According to r2SCAN+rVV10//rev-vdW-DF2, the reaction SiH3Cl* → SiH2Cl* + H* on Co/Si-terminated CoSi(100) precovered with 0.6 iPr-dad per nm² (1.56 nm² cell, iPr-dad: 1,4-diisopropyl-1,4-diazabutadiene) (remark: the same calculation in rev-vdW-DF2 missed its lab check on clean surfaces' barriers; the slab's lower magnetic state isn't used) has an activation energy of the reverse reaction from the separately adsorbed products of 0.81 eV and a transition-state energy referenced to the vapour-phase reactant of -1.59 eV.
According to RPBE//rev-vdW-DF2, the reaction of adsorbed H$_{2}$O$_{2}$ with adsorbed O to give adsorbed OOH and adsorbed OH on Mo(110) pre-covered with 10.7 O atoms per nm² (A = 1.12 nm²) (remark: a bond is so stretched that an adsorbate may be little more than its pieces; a pose with a barely broken bond is lower; includes a transfer of charge that depends on the cell, and is probably overstated; an adsorbed state may be short-lived; the layer has a lower arrangement that the search missed; the layer rearranges into a higher form than its reference, and a lower one may exist; only an estimate, as no saddle converged) has an activation energy of the reverse reaction from the separately adsorbed products of 1.33 eV.
At the rev-vdW-DF2 level, H transfer to the surface (AlH(CH$_{3}$)$_{2}$* → Al(CH$_{3}$)$_{2}$* + H*) on the Al-terminated Al$_{3}$Ti(110) slab with a preadsorbed Cl layer of 10.0 atoms nm⁻² (A = 1.4 nm²) (remark: this method missed its lab check on clean surfaces' barriers; the surface itself rearranges; the layer rearranges into a lower form than its reference; an adsorbed state may be short-lived; the layer has a lower arrangement that the search missed; the barrier may be far too high, as the path may not begin at the reactant's lowest pose; the saddle has no imaginary mode on a rigid slab; may include a further rebuilding of the surface) shows an activation energy of the reverse reaction from the separately adsorbed products of 0.94 eV.
At the optB88-vdW//rev-vdW-DF2 level, the reaction Al(CH3)3* → Al(CH3)2* + CH3* on Al-terminated θ-CuAl2(001) precovered with 3.8 (Cp) per nm² (1.83 nm² cell) (remark: the same calculation in rev-vdW-DF2 missed its lab check on clean surfaces' barriers; the surface itself rearranges; an adsorbed state may be short-lived; the barrier may be far too high, as the path may not begin at the reactant's lowest pose; the layer rearranges into a higher form than its reference, and a lower one may exist; the search may have missed a lower arrangement of the layer) shows an activation energy of the reverse reaction from the separately adsorbed products of 0.57 eV.
According to optB88-vdW//rev-vdW-DF2, NH$_{3}$* → NH$_{2}$* + H* on Cp-precovered Ir(111) (1.9 Cp/nm²) (A = 1.61 nm²) (remark: the same calculation in rev-vdW-DF2 missed its lab check on clean surfaces' barriers; the layer rearranges into a lower form than its reference; the layer has a lower arrangement that the search missed) has an activation energy of the reverse reaction from the separately adsorbed products of 0.90 eV.
According to optB88-vdW//rev-vdW-DF2, the reaction W(CH3)* → W* + CH3* on Si-terminated tetragonal WSi2(112) precovered with 14.5 Si per nm² (1.24 nm² cell) (remark: the same calculation in rev-vdW-DF2 missed its lab check on clean surfaces' barriers; an adsorbed state may be short-lived; the surface itself rearranges; the search may have missed a lower arrangement of the layer) has an activation energy of the reverse reaction from the separately adsorbed products of 1.87 eV.
At the optB88-vdW//rev-vdW-DF2 level, SiH$_{2}$I$_{2}$* → SiHI$_{2}$* + H* on I-precovered Ni/Si-terminated NiSi(111) (5.2 I/nm²) (A = 1.16 nm²) (remark: the same calculation in rev-vdW-DF2 missed its lab check on clean surfaces' barriers; the layer rearranges into a higher form than its reference, and a lower one may exist; an adsorbed state may be short-lived) shows an activation energy of the reverse reaction from the separately adsorbed products of 0.62 eV.
According to r2SCAN+rVV10//rev-vdW-DF2, the reaction SiH2Cl2* → SiH2Cl* + Cl* on Ni-terminated δ-Ni2Si(100) (axes b < a < c) precovered with 5.7 CO per nm² (1.05 nm² cell) (remark: the same calculation in rev-vdW-DF2 missed its lab check on clean surfaces' barriers; the layer rearranges into a higher form than its reference, and a lower one may exist; the barrier may be too high, as the path starts above the reactants' lowest state; the saddle has no imaginary mode on a rigid slab; the barrier may be too low, as DFT didn't follow the whole path) has an activation energy of the reverse reaction from the separately adsorbed products of 1.18 eV.